First-principles data

The reaction SiCl2(g) + CH3* → CH2(SiHCl2)* (insertion in a surface bond) at a surface C atom on otherwise H-covered 4H-SiC(000$\bar{1}$) (a neighbouring C bears H, 0.98 nm² cell) was studied in transition-state theory on rev-vdW-DF2//r2SCAN+rVV10 (remark: not checked against measurements), where its base-10 logarithm of the per-site rate (s⁻¹, per free site) of barrier crossing from the gas at 1 Torr and 1100 °C equals -3.6, its base-10 logarithm of the per-site rate (s⁻¹, per free site) of barrier crossing from the gas at 1 Torr and 1350 °C equals -2.7 and its base-10 logarithm of the per-site rate (s⁻¹, per free site) of barrier crossing from the gas at 1 Torr and 1600 °C equals -1.9. Within transition-state theory on HSE06-D3(BJ)//r2SCAN+rVV10 with a ωB97M-V cluster correction, the etch step (*O)SiF3 + COF2(g) → *OCOF + SiF4(g) (COF2 breaking the last Si-O back bond; once the site has reacted with 2 HF) on α-cristobalite SiO$_2$ cut along the (101) plane and hydroxylated to 4.9 Q³ Si–OH groups per nm² (1.63 nm² cell) (remark: r2SCAN+rVV10 missed its lab check on barriers) is found to have a log10 reaction rate (s⁻¹ per free site, from gas, 1 Torr, 25 °C) of -38.3, a log10 reaction rate (s⁻¹ per free site, from gas, 1 Torr, 250 °C) of -22.5, a log10 reaction rate (s⁻¹ per free site, from gas, 1 Torr, 600 °C) of -13.9, a log10(k/s⁻¹) for barrier crossing from the adsorbed state at 25 °C of -32.0, a log10(k/s⁻¹) for barrier crossing from the adsorbed state at 250 °C of -14.5 and a log10(k/s⁻¹) for barrier crossing from the adsorbed state at 600 °C of -5.1.